Within PBEsol ΔSCF on HSE06 geometries, an O atom (bonded to 2 Si at 1.62 Å with an angle of 132°; 3.2 Å from the defect's centre; 4.8 Å into the amorphous SiO2 from the other interface) at interstitial H (charge -1; 3.8 Å into the amorphous SiO2 from the interface) in a stack of SiO2/Si(001) (model 2) (remark: atoms' shifts narrowly missed their lab check; one small model of the interface) is found to have an O 1s binding energy shift with respect to the same atom without the defect of -0.47 eV, an initial-state part of the defect-induced O 1s BE shift (same atom, with vs. without the defect) of -0.47 eV and a final-state component of the O 1s CLS vs. the same atom in the defect-free cell of 0.00 eV.

tetragonal (P42/nmc) HfO2 co-doped with 3.12 at.% Sr and 6.25 at.% Nb (cation basis) (no applied stress, one SQS realization with cell contents Hf29Nb2SrO64) was studied in hybrid DFT (HSE06) (remark: not checked against measurements; the tetragonal cell is distorted, and is tetragonal only on average), where its shortest pseudocubic lattice parameter equals 5.089 Å, its intermediate edge length of the pseudocubic cell equals 5.096 Å and its length of the longest pseudocubic cell edge equals 5.167 Å.

Within optB86b-vdW on r²SCAN geometries, Cd replacing Ir (Cd_Ir) in cubic IrAl (#221) (remark: not checked against measurements) is found to have a dissolution energy of Cd with elemental bulk Cd and Ir as reference states of 3.10 eV.

Within r²SCAN molecular dynamics, the recoil ejection of Cu from the surface of initially bare Cu(100), then modified (added Cl: 3.9 per nm²) (kick along the outward normal to the Cu atom, which has 8 Cu-Cu and 1 Cu-Cl bonds to the surface and lies 1.69 Å below the highest atom, 1.01 nm² cell at 0 K) (remark: this method missed its lab check on differences between elements' cohesive energies; it probably has to squeeze past another atom; from the kinematics of one elastic head-on hit from behind, so not a sputtering threshold) is found to have a minimum incident He ion energy to reach the recoil threshold of 23.7 eV, a minimum incident Ne ion energy to reach the recoil threshold of 7.21 eV, a minimum incident Ar ion energy to reach the recoil threshold of 5.57 eV, a minimum incident Kr ion energy to reach the recoil threshold of 5.38 eV, a minimum incident Xe ion energy to reach the recoil threshold of 6.00 eV and a threshold electron energy for knock-on ejection of 135 keV.

Randomly placed Sc atoms on Al sites in hexagonal Sc2Al (#194) (Al-site fraction 18%, overall site fraction 5.9/100, no phonons, direction-averaged) was studied in PBEsol + Kubo-Greenwood, where its residual electrical resistivity equals 166 μΩ cm and its ratio of residual resistivity ρ0 to defect content equals 28 μΩ cm per % of sites.

The complex formed by Si replacing Al and Hf replacing Al (Si_Al–Hf_Al) in α-Al2O3 (#167) (q = +1, S = 1/2, approximately C3 symmetry) was studied in r²SCAN on HSE06 geometries (remark: this charge is never the stable one), where its total net spin on aluminum atoms equals 0.02 electrons, its total net spin on hafnium atoms equals 0.12 electrons, its total net spin on oxygen atoms equals 0.44 electrons and its total net spin on silicon atoms equals 0.42 electrons.

Within HSE06 (partly with r²SCAN force constants) + T-matrix and Boltzmann transport, Ag replacing Al (Ag_Al) in 2H-AlN (q = +1, S = 3/2, without phonon–carrier scattering, n_def = 1×10²⁰ cm⁻³) (remark: the same calculation in r2SCAN missed its lab check on dopants that give free carriers; the defect's scattering is probably a little low; leaves out scattering by the defect's spin or reorientation; from a small supercell, whose images affect the defect strongly) is found to have an average rate of phonon scattering by defects at 2 THz of 4.1 ns⁻¹, an average rate of phonon scattering by defects at 3 THz of 230 ns⁻¹, an average rate of phonon scattering by defects at 4 THz of 180 ns⁻¹, an average rate of phonon scattering by defects at 6 THz of 64 ns⁻¹, an average rate of phonon scattering by defects at 8 THz of 110 ns⁻¹ and an average rate of phonon scattering by defects at 12 THz of 150 ns⁻¹.

Within r²SCAN+rVV10, one Kr atom in amorphous MgSiO3 (at one cell's bottleneck, in a ring of 3 Mg, 6 Si and 9 O atoms, centred 1.11 Å from the nearest atom of the undisturbed glass, closest contact Kr to O 2.61 Å, at the transition state) (remark: a learned potential made the glass; bonds of the glass change; a lower path may be missing) is found to have a Bader charge on Kr of -0.02 e, a maximum host-atom displacement of 1.68 Å, a deformation energy of the glass of 3.24 eV and a strain energy remaining after removal of the gas of 0.05 eV.

Ti on Hf's site next to a vacancy of Si in HfSiO4 (I41/amd) (charge -1, spin 1/2, about C2v symmetry, nucleus: Ti with 6 O at 1.75 to 2.37 Å, part of the defect, 3.43 Å from the atom with the most spin) was studied in hybrid DFT (HSE06) (remark: transition-metal guests' couplings missed their lab check), where its principal value of A(⁴⁷Ti) with the smallest magnitude equals 0.09 MHz, its principal titanium-47 hyperfine parameter of intermediate magnitude equals 0.11 MHz, its ⁴⁷Ti principal hyperfine coupling constant (largest in magnitude) equals -0.13 MHz and its core-polarization contribution to the ⁴⁷Ti isotropic hyperfine coupling equals 0.01 MHz.

A Ga atom (with a share of the trapped electrons; neighbours O at 1.89 and 1.95 Å; H at 1.62 Å; nearest metal In at 2.61 Å; 1.59 Å from the defect) at an O vacancy with one H 2.6 Å away (charge -1; as H on metal; the missing O was bonded to 1 In, 1 Ga and 1 Zn; the metals nearest to the vacant site are In at 1.5 Å, Ga at 1.6 Å, Ga at 2.6 Å, Ga at 3.5 Å and Ga at 3.6 Å) in non-crystalline InGaZnO4 was studied in LAK ΔSCF on r²SCAN geometries (remark: not checked against measurements; a learned potential made the glass; the structure isn't a minimum in HSE06; metals trap two of the electrons, and in HSE06 such forms are almost never as stable as charge +1; without the cell's charged background, about 0.2 eV higher per unit of positive charge), where its Ga 2p core-level binding energy shift relative to the Ga average in the defect-free film equals -0.62 eV.

A Ga atom (bonded to 4 O; 3.34 Å from the defect) (the higher in coupling of 2 such) at an O vacancy (charge 0; the missing O was bonded to 3 Ga; nearest metals Ga at 1.4 Å, Ga at 1.5 Å, Ga at 2.3 Å, Ga at 3.3 Å and Ga at 3.3 Å) in non-crystalline Ga2O3 was studied in LAK on r²SCAN geometries (remark: such values missed their lab check; a learned potential made the glass), where its ⁷¹Ga QCC (C_Q) equals 11.9 MHz.

The band of the Si-O stretch of OH bonded to Si (mixed with the bend of OH bonded to Si; motion of the slab's own bonds; the 3rd highest in wavenumber of 3 such; one mode per cell) at the reacting site after the step O-H* + SiPh(OMe)3 → O-SiPh(OMe)2* + MeOH on hydroxylated α-cristobalite SiO2(101) (single silanols, 4.9 OH/nm²) (cell covering 1.6 square nanometres) was studied in rev-vdW-DF2 (remark: the product may have lower forms), where its mean bond length ⟨r⟩ of the stretching bonds equals 1.643 Å.

zinc blende GaN with Ca on 12.5% of the cation sites and Sn on 12.5% of the cation sites (stress-free, one quasi-random Ga36Ca6Sn6N48 cell) was studied in r²SCAN+rVV10 (remark: not checked against measurements), where its relative energy (wurtzite phase = 0) equals 16.2 meV per formula unit.

HCOOH* → HCO* + OH* on the Ir(211) surface with 1.6 (Cp) nm⁻² preadsorbed (1.82 nm² of surface per periodic cell) was studied in optB88-vdW//rev-vdW-DF2 (remark: the same calculation in rev-vdW-DF2 missed its lab check on clean surfaces' barriers), where its forward barrier Ea,fwd, referenced to the adsorbed reactant equals 0.42 eV and its reverse reaction barrier with respect to separately adsorbed products equals 1.21 eV.

interstitial hydrogen in amorphous indium zinc oxide (In:Zn = 1:1) (charge +1, hydroxyl O bonded to Zn at 1.99 and 2.04 Å and In at 2.33 Å, next O at 1.72 Å from H) was studied in DFT (r2SCAN) (remark: a learned potential made the glass; this method's wavenumbers just missed their lab check), where its harmonic wavenumber of the O–H stretching mode equals 3198 cm⁻¹, its O–H distance equals 0.991 Å and its Bader charge of H equals 0.61 e.

Within HSE06-D3(BJ)//r²SCAN+rVV10, the reaction Fe* + WF6(g) → [1 W in Fe's place, with 3 F adsorbed]* + FeF3(g) at a top Fe atom (originally bonded to 5 O) on clean α-Fe2O3(01-12) surface (simulation cell with a 1.35 nm² cross-section parallel to the surface) (remark: not checked against measurements; a structure isn't fully relaxed) is found to have an energy of reaction for the conversion of -1.61 eV.

Within r²SCAN+rVV10//rev-vdW-DF2, the surface reaction CHCHCCHCHCHO* + O* ⟶ CHCHCCHCHCO* + OH* on the Rh(100) slab (remark: the same calculation in rev-vdW-DF2 missed its lab check) is found to have an ETS − EIS, with the reactants adsorbed separately as the initial state of 1.30 eV.

Within rev-vdW-DF2, a bilayer of GaSe-type Ga2SSe (Se-Ga-Ga-S from the bottom) on HfS2 in AbC CaaC stacking (site order bottom to top, uppercase = anion, coherently strained layers) (remark: not checked against measurements; sensitive to the choice of valence shells) is found to have an energy relative to AbC AbbA stacking of 67.45 meV per unit cell and a vertical separation between the closest atomic planes of neighboring layers of 3.649 Å.

Within DFT (PBEsol), the band of the rock of CH3 bonded to Si (mixed with the antisymmetric Si-C stretch of CH3 bonded to Si; the 3rd highest in wavenumber of 3 such; one mode per cell) at the reacting site after the step SiMe2(NMe2)2 → SiMe2(NMe2)* + NMe2* on bare monoclinic HfO2(-111) (1.3 nm² cell) (remark: such values missed their lab check in r2SCAN+rVV10; the product may have lower forms) is found to have a harmonic frequency ω of 660 cm⁻¹.

the reaction Hf(cyclo[CCHCHCHCH])CpCl2* → HfCpCl2* + cyclo[CCHCHCHCH]* on Si-terminated HfSi(210) (axes b < c < a) was studied in RPBE//rev-vdW-DF2 (remark: an adsorbate's ring lies on the surface, and has nearly left its metal; no saddle was found on the path), where its ΔE_max of the proposed path vs. adsorbed reactant equals 0.71 eV.

Within RPBE ΔSCF on r²SCAN+rVV10 geometries, an O atom (bonded to C) of intact adsorbed CO on fully NH-covered TiN(111), with NH on the N sites that continue the bulk lattice (θ = 1.08 nm⁻²) (remark: not checked against measurements; an idealized termination; a bond of the surface opens; the hole is probably overscreened in this small cell) is found to have an O 1s binding energy shift relative to O bonded to C in gas-phase CO (work function of the adsorbate-free surface added) of -6.57 eV.

the aqueous cleavage of the Si-H bond of SiH(GeH3)(OH)-H (a cluster model of SiGe) by HF (3 further explicit waters, etchant at 1 mol/L, associative path) was studied in ωB97M-V/SMD//B3LYP-D4 (remark: this method missed its lab check), where its Gibbs free energy of association of the separated reactants into the reactant complex at 25 °C equals 22.9 kJ/mol, its Gibbs free energy of the intermediate (adduct) relative to the separated reactants at 25 °C equals 55.2 kJ/mol, its G_rel of the second TS (Si–H bond rupture with H transfer, 25 °C, zero at the isolated reactants) equals 68.1 kJ/mol and its free energy of the product complex with respect to the isolated reactants at 25 °C equals -73.1 kJ/mol.

oxygen interstitial (O_i) in a-In-Ga-Zn-O with In:Ga:Zn = 3:1:1 (mean value over the sites) was studied in DFT (r2SCAN) (remark: a learned potential made the glass; not checked against measurements; it may sooner change its charge at most sites; a lower hop is often missed), where its lowest single-hop barrier (charge -2, the spare oxide ion moves on) equals 0.88 eV and its lowest single-hop barrier (charge 0, the O-O bond passes to another pair of O) equals 1.03 eV.

Within DFT (PBEsol), rocksalt-structured GaN with substitutional Fe at a cation fraction of 8.33% (no applied stress, one SQS realization with cell contents Ga44Fe4N48) (remark: the same calculation in r2SCAN+rVV10 missed its lab check; a structure wasn't relaxed in its final electronic state; an electronic state is unsure) is found to have a relative energy (wurtzite phase = 0) of 775.8 meV per formula unit.